First-principles data

We ran r²SCAN on Pt_Si–H near the interface of HfO<sub>2</sub>/SiO<sub>2</sub> on Si<sub>0.75</sub>Ge<sub>0.25</sub>(001) biaxially strained to Si (Si<sub>0.75</sub>Ge<sub>0.25</sub> side, 3.1 Å from interface 1, i.e. the upper (001) face of Si<sub>0.75</sub>Ge<sub>0.25</sub> meeting SiO<sub>2</sub>) (remark: one site in one model; this method missed its lab check) and found that its Pt-H bond length, charge state -1 is 1.603 Å, its harmonic ν(Pt-H) at charge state -1 is 2064 cm-1, its anharmonic Pt-H stretch wavenumber, charge state -1 is 1972 cm-1, its harmonic Pt-D stretch wavenumber at charge state -1 is 1464 cm-1 and its anharmonic Pt-D stretch wavenumber at charge state -1 is 1418 cm-1.

When the etch step (*C)3CF + HF(g) → (*C)2CF2 + *CH (HF breaking the C-C back bond) on diamond(111) bearing one F atom on each of its top C atoms (lateral cell size: 0.88 nm²) is calculated with r2SCAN+rVV10 (remark: charges from the smooth valence density), the q<sub>Bader</sub>(reacting F) at the TS is -0.52 e and the q<sub>Bader</sub>(reacting H) at the TS is 0.21 e.

When a Li<sub>Ti</sub> center in tetragonal perovskite BTO is calculated with HSE06 (remark: the perfect host is probably unstable at 0 K; the carriers may be the host's own; a charge may not be stable; the host's gap is unsure), the (+1/0) level relative to the valence band maximum is 0.43 eV and the (+1/0) level's depth below the conduction band minimum is 2.92 eV.

When a C atom (bonded to H and 2 N) of intact adsorbed imidazole on hydroxylated monoclinic ZrO<sub>2</sub>(-111) surface (4.5 bridging OH/nm²) (surface coverage 0.75 nm⁻²) is calculated with PBEsol ΔSCF on r2SCAN+rVV10 geometries (remark: its lab check passed, but had no case like this), the C 1s BE (vs. E<sub>vac</sub> of the adsorbate-free surface, one-point calibration to experiment) is 291.50 eV.

When H abstraction, Mo((CH<sub>3</sub>)<sub>3</sub>CN)2(N(CH<sub>3</sub>)<sub>2</sub>)2(ads) → Mo(CH<sub>3</sub>C(CH<sub>2</sub>)(CH<sub>3</sub>)N)((CH<sub>3</sub>)<sub>3</sub>CN)(N(CH<sub>3</sub>)<sub>2</sub>)2(ads) + H(ads), on Mo(110) with 24.0 B atoms/nm² preadsorbed (periodic surface cell of 1.75 square nanometres) is calculated with harmonic transition-state theory on optB88-vdW//rev-vdW-DF2 (remark: the same calculation in rev-vdW-DF2 missed its lab check on clean surfaces' barriers; the barrier may be far too high, as the path may not begin at the reactant's lowest pose; the search may have missed a lower arrangement of the layer; may be too fast, as any rise to the separated fragments isn't counted), the log10(k<sub>1</sub>/s⁻¹), forward step, T = 200 °C is -10.1, the log10(k<sub>1</sub>/s⁻¹), forward step, T = 300 °C is -6.4 and the log10(k<sub>1</sub>/s⁻¹), forward step, T = 400 °C is -3.8.

We ran rev-vdW-DF2 on an ordered monolayer of the carboxylic acid C5H10O2 (R-COOH → RCOO* + ½ H2, R = butyl) on bare Ir(111) (5.24 molecules per nm², 1 per cell) (remark: this kind of calculation missed its lab check) and found that its monolayer thickness (top atom of the uncoated surface to top atom of the molecules, excluding H) is 7.4 Å.

When Ta(CH<sub>3</sub>O)<sub>2</sub>(NH<sub>2</sub>)(a) + H(a) → Ta(CH<sub>3</sub>O)(NH<sub>2</sub>)(a) + CH<sub>3</sub>OH(a) on an ε-TaN(10-11) slab terminated by N atoms is calculated with optB88-vdW//rev-vdW-DF2 (remark: this method puts whole depositions too far uphill), the reaction energy with each species adsorbed separately is 1.47 eV.

When an O atom (bonded to 1 In and 2 Ga; 3.85 Å from the defect) at interstitial H (charge +1; as a hydroxyl; nearest metals Zn at 2.4 Å, In at 2.7 Å, In at 2.7 Å, In at 2.8 Å and Zn at 2.9 Å) in amorphous In-Ga-Zn oxide (In:Ga:Zn = 2:1:2) is calculated with r²SCAN (remark: such values missed their lab check; a learned potential made the glass; the sign means little, as η is near 1), the C_Q (e²qQ/h) of ¹⁷O is 4.23 MHz and the quadrupolar asymmetry is 0.94.

When Ge on Y's site next to interstitial O in cubic Y2O3 [Ia-3] (charge 0, spin 1/2, on the Y site with 6 O at a mean 2.28 Å, about C1 symmetry, nucleus: O with 3 Y at 2.17 to 2.44 Å and 1 O at 2.19 Å, part of the defect and with the most spin) is calculated with HSE06 (remark: this charge is never the stable one), the oxygen-17 hyperfine interaction tensor eigenvalue closest to zero is 72.0 MHz, the ¹⁷O principal hyperfine coupling constant (middle by magnitude) is 74.8 MHz, the oxygen-17 hyperfine interaction tensor eigenvalue farthest from zero is -288 MHz and the core-polarisation term of the isotropic ¹⁷O HFCC is 104 MHz.

We ran transition-state theory with Eckart tunneling on PW6B95-D3(BJ)//ωB97X-D3(BJ) on the gas-phase silylation Zr(N(CH3)2)4 + SiH4 → Zr(N(CH3)2)3(SiH3) + HN(CH3)2 (remark: not checked against measurements) and found that its log10 of the high-pressure-limit rate constant (cm³ molecule⁻¹ s⁻¹) at 100 °C is -27.2, its log10 of the high-pressure-limit rate constant (cm³ molecule⁻¹ s⁻¹) at 200 °C is -24.2, its log10 of the high-pressure-limit rate constant (cm³ molecule⁻¹ s⁻¹) at 300 °C is -22.2 and its log10 of the high-pressure-limit rate constant (cm³ molecule⁻¹ s⁻¹) at 400 °C is -20.7.

We ran PBEsol on adsorbed C* on the (111) facet of Co (cobalt) [Fm-3m] (ideal (332) stepped surface with 11.3 Å wide terraces and close-packed B steps bearing a triangular microfacet, C at the step every 7.3 Å, bound to 1 Co at the bottom of the step, 2 terrace Co and 2 Co of the step edge) and found that its C magnetic moment is 0.1 Bohr magnetons.

When the first transition state in the aqueous cleavage of the Ge-Si bond of Ge(SiH3)3-SiH3 (a cluster model of SiGe) by F⁻ with NH4⁺ (3 further explicit waters, etchant at 1 mol/L, its parts already together, direct path with no adduct; at this point: Ge-F forms, Ge-O forms and Ge-Si breaks) is calculated with B3LYP-D4/C-PCM, the interatomic distance r(Ge-Si) for the bond to the departing group is 3.798 Å and the imaginary frequency magnitude is 63 cm-1.

We ran rev-vdW-DF2 on the reaction Ni(PF3)* → Ni* + PF3* on Ni-terminated δ-Ni2Si(100) (axes b < a < c) precovered with 15.3 Si per nm² (1.05 nm² cell) and found that its stretched Ni-P bond length in the TS geometry (bond breaking) is 2.75 Å, its magnitude of the imaginary frequency at the transition state in the rigid-slab approximation is 96 cm-1, its total net Bader charge of the adsorbed species in the TS geometry is -0.29 e and its zero-point energy correction to the forward activation energy is -0.05 eV.

When a B atom (in BH2; bonded to 2 H, and to 4 Ta of the surface) of the adsorbed product of the step BH3 → BH2* + H* on bare Ta(110) surface (surface coverage 0.81 nm⁻²) is calculated with r2SCAN+rVV10 (remark: the product may have lower forms), the B–H bond length is 1.24 Å, the minimum B–Ta bond distance to the substrate is 2.18 Å, the maximum bond length r<sub>max</sub>(B–Ta_surf) is 2.76 Å and the z − z(top heavy atom of the adsorbate-free surface) is 1.5 Å.

When the H<sub>i</sub>-Ta<sub>Hf</sub> associate in monoclinic hafnia [P2<sub>1</sub>/c] (most stable geometry for each charge state) is calculated with r²SCAN (remark: not checked against measurements), the lowest principal elastic dipole moment at charge 0 (positive sign: defect expands the lattice) is -4.7 eV, the middle principal value of the elastic dipole tensor P<sub>ij</sub> at q = 0 (positive = expands the crystal) is -1.1 eV and the largest principal value of the elastic dipole tensor in charge state 0 (positive for lattice expansion) is 0.3 eV.

When the gas-phase reaction TiCl3(OMe) → TiCl2(OMe) + Cl is calculated with a collision-limit estimate on CCSD(T)//PBE0-D3(BJ) (remark: not checked against measurements), the log10 k<sub>∞</sub> (s⁻¹), upper bound, 200 °C is -25.3, the log10 k<sub>∞</sub> (s⁻¹), upper bound, 300 °C is -17.8 and the log10 k<sub>∞</sub> (s⁻¹), upper bound, 400 °C is -12.6.

We ran r²SCAN on a Fe<sub>Al</sub> center in rhombohedral LAO [R-3c] (most stable geometry for each charge state) (remark: rough, as the host's stress is far from linear; not checked against measurements) and found that its pressure coefficient of the (0/-1) transition level relative to the valence band maximum is 23 meV/GPa and its shift per unit pressure of the (0/-1) trap depth measured from the conduction band edge, E<sub>C</sub> − E<sub>T</sub> is -29 meV/GPa.

We ran LAK on Si on Mo's site in a stack of monoclinic HfO2(010) between Mo(110) electrodes (electrode termination layer at interface 1, bonded to 10 Mo and 1 O atoms, sheet density 9.4×10¹³/cm²) (remark: one site in one model; not checked against measurements) and found that its formation energy at the electrode's Fermi level (against Si and bcc Mo) is -0.46 eV.

When the band of the rock of GeH3 bonded to Ge (2 modes per cell) at the reacting site after the step GeH4(g) + Cl* → GeH3* + HCl(g) (at a surface Ge atom next to Si) on Cl-covered Si(001)-2×1 (2.4 nm² cell) is calculated with PBEsol (remark: not checked against measurements; the product may have lower forms), the absolute IR intensity A per cell (E-field perpendicular to the surface) is 0.1 km/mol.

When the aqueous hydrolysis of the Si–H bond of Si(OSiH<sub>3</sub>)(SiH<sub>3</sub>)<sub>2</sub>–H with the help of H<sub>3</sub>PO<sub>4</sub> (Si native oxide model cluster) (3 additional explicit water molecules, 1 M etchant, associative pathway, not the lowest path found) is calculated with PBE0-D3(BJ)/SMD//B3LYP-D4 (remark: this method missed its lab check), the maximum Gibbs energy rise from the reactants or any minimum to a later transition state at 25 °C is 92.1 kJ mol⁻¹.

We ran r2SCAN on HSE06 geometries on the V<sub>N</sub>-Sc<sub>Ga</sub> associate in wurtzite gallium nitride [P6<sub>3</sub>mc] (charge -1, spin 1, about Cs symmetry, nucleus: Ga with 4 N at 1.94 to 1.95 Å, 5.08 Å from the atom with the most spin) (remark: the ground state is unsure) and found that its local spin population from Voronoi analysis is 0.013 electrons.

When an O atom (bonded to 1 In and 2 Ga; 3.79 Å from the defect) at interstitial H (charge +1; as a hydroxyl; nearest metals Zn at 2.3 Å, Zn at 2.5 Å, In at 2.6 Å, In at 2.8 Å and In at 2.8 Å) in amorphous In-Ga-Zn oxide (In:Ga:Zn = 3:1:1) is calculated with r²SCAN (remark: such values missed their lab check; a learned potential made the glass; includes a lasting rearrangement of the glass), the C_Q (e²qQ/h) of ¹⁷O is 5.45 MHz and the quadrupolar asymmetry is 0.82.

When the etch step *NiBr + *Br → NiBr2(g) (the Ni is an adatom, and takes Br from the terrace) on NiAl(110) with 4.3 Br per nm² on its terrace (in-plane supercell area: 0.92 nm2) is calculated with RPBE//r2SCAN+rVV10 (remark: not checked against measurements; a structure isn't fully relaxed; the open-shell product is less sure), the product desorption energy is 1.67 eV.

We ran r²SCAN on an O vacancy near the interface of amorphous La2O3 on amorphous SiO2 (3.1 Å into the amorphous La2O3 from interface 1, at a site bonded to 4 La) (remark: one site in one model; the glass itself may hold the carrier; a charge may be bound only by the small cell; the same calculation in HSE06 missed its lab check) and found that its (0/-1) charge transition level above the VBM of amorphous La<sub>2</sub>O<sub>3</sub> is 3.62 eV.

When solute Ag atoms in TiSi<sub>2</sub> (titanium disilicide) [Cmcm] (element-rich limits at μ<sub>i</sub> = μ<sub>i</sub>(pure element) or where a vacancy formation energy reaches zero, other compounds neglected) is calculated with r²SCAN (remark: this method missed its lab check; this route is in doubt), the equilibrium activation energy Q for diffusion via Ti vacancies in the Ti-rich limit, measured from its lowest-energy site is 11.25 eV and the equilibrium activation energy Q for diffusion via Ti vacancies in the Si-rich limit, measured from its lowest-energy site is 7.73 eV.

We ran LAK on r2SCAN geometries on an O atom (bonded to 1 In, 1 Ga and 1 Zn at 1.83 to 2.13 Å) in amorphous In-Ga-Zn oxide (In:Ga:Zn = 5:1:3) (defect-free, quenched sample 5) (remark: such values missed their lab check; a learned potential made the glass) and found that its C_Q (e²qQ/h) of ¹⁷O is 3.98 MHz.

When an H atom (of a hydroxyl; nearest O at 0.987 and 1.90 Å; its O has Zn at 2.07 Å (which has 4 O), Zn at 2.07 Å (4 O), Zn at 2.07 Å (4 O)) at interstitial H (charge +1; as a hydroxyl; nearest metals Zn at 2.3 Å, Zn at 2.3 Å, Zn at 2.6 Å, Zn at 2.9 Å and In at 3.0 Å) in amorphous In-Zn-O with In:Zn = 1:1 is calculated with LAK on r2SCAN geometries (remark: such values missed their lab check, which had only other elements; a learned potential made the glass), the C_Q(²H) is 0.229 MHz and the quadrupolar asymmetry is 0.09.

When HCOOH* dissociation into HCO* and OH* on Ru(10-15) with 8.9 preadsorbed CO per nm² (periodic surface cell of 1.35 square nanometres) is calculated with harmonic transition-state theory on r2SCAN+rVV10//rev-vdW-DF2 (remark: the same calculation in rev-vdW-DF2 missed its lab check on clean surfaces' barriers; the barrier may be too high, as the path starts above the reactants' lowest state; the layer rearranges into a higher form than its reference, and a lower one may exist; the search may have missed a lower arrangement of the layer; any barrier to entering the layer is left out), the log10 of the unblocked reaction probability per gas-surface encounter at 300 °C (no blocking by the layer) is -3.3.

When an O atom (neighbours Zn at 1.84 Å (which has 3 O), Ga at 1.94 Å (5 O), In at 2.19 Å (6 O); 2.63 Å from the defect) at interstitial H (charge -1; as H on metal; nearest metals Zn at 1.8 Å, In at 2.0 Å, Zn at 2.0 Å, Ga at 3.1 Å and Zn at 3.6 Å) in amorphous In-Ga-Zn oxide (In:Ga:Zn = 1:3:2) is calculated with HSE06 on r2SCAN geometries (remark: such values missed their lab check; a learned potential made the glass; usually not the lowest form at this charge; includes a lasting rearrangement of the glass; the sign means little, as η is near 1), the C_Q (e²qQ/h) of ¹⁷O is 4.05 MHz and the quadrupolar asymmetry is 0.99.

When interstitial H in amorphous In2O3 (in cells of 150 atoms) is calculated with HSE06 (remark: a learned potential made the glass; not checked against measurements; the RPA puts such levels lower in energy; some of its traps are shallow in r2SCAN, and may ionise in a larger cell), the sample-to-sample standard deviation of the +1/-1 charge-state transition level, between the ground-state sites of each charge is 0.27 eV.

When Mn on Si's site in RuSi [Pm-3m] is calculated with r²SCAN (remark: not checked against measurements; may not be converged with the cell's size), the Mn impurity formation energy, referenced to bulk Mn and bulk Si is -0.05 eV.

When O vacancy in the vicinity of the a-SiO<sub>2</sub>/a-Al<sub>2</sub>O<sub>3</sub> interface (1.2 Å into the amorphous Al2O3 from interface 2, total charge +1, reaction: H in the O vacancy → the vacancy + H on a nearby anion) is calculated with HISS (remark: one path at one site in one model; may include a change elsewhere in the stack; not checked against measurements), the energy change of the reaction (products minus reactants) is 1.38 eV.